Crystal, System, Theory, Remark, Result
free-standing (112) slab of tetragonal (P42/nmc) HfO2 with 8 cation layers, "indexed with a = 3.6 Å, b = 3.6 Å, c = 5.2 Å, 2 × (O → 2 F) per 36 Å² surface cell on each side", r²SCAN+rVV10, not checked against measurements; it may have no barrier to the lower form; only metastable, percent change in the distance between cation planes 1 and 2 with respect to the bulk (counting from the side with the higher vacuum level) -5.1 %; percent change in the distance between cation planes 2 and 3 with respect to the bulk (counting from the side with the higher vacuum level) 5.1 %; percent change in the distance between cation planes 3 and 4 with respect to the bulk (counting from the side with the higher vacuum level) -0.5 %; percent change in the distance between cation planes 4 and 5 with respect to the bulk (counting from the side with the higher vacuum level) 2.1 %; percent change in the distance between cation planes 5 and 6 with respect to the bulk (counting from the side with the higher vacuum level) -0.5 %; percent change in the distance between cation planes 6 and 7 with respect to the bulk (counting from the side with the higher vacuum level) 5.8 %
M-phase (P21/c) ZrO2 (111) film with 2 layers of metal ions and vacuum on both sides, before adsorption, r²SCAN+rVV10, this method missed its lab check, percent change in the distance between cation planes 1 and 2 with respect to the bulk (counting inward from each surface and averaging the two) -1.3 %
M-phase (P21/c) Hf0.5Zr0.5O2 (010) film with 6 layers of metal ions and vacuum on both sides, "alternating Hf and Zr planes, +3% biaxial strain, clean surfaces", r²SCAN+rVV10, this method missed its lab check, percent change in the distance between cation planes 1 and 2 with respect to the bulk (counting from the side with the higher vacuum level) -6.1 %; percent change in the distance between cation planes 2 and 3 with respect to the bulk (counting from the side with the higher vacuum level) 5.2 %; percent change in the distance between cation planes 3 and 4 with respect to the bulk (counting from the side with the higher vacuum level) 0.7 %; percent change in the distance between cation planes 4 and 5 with respect to the bulk (counting from the side with the higher vacuum level) 5.2 %; percent change in the distance between cation planes 5 and 6 with respect to the bulk (counting from the side with the higher vacuum level) -6.5 %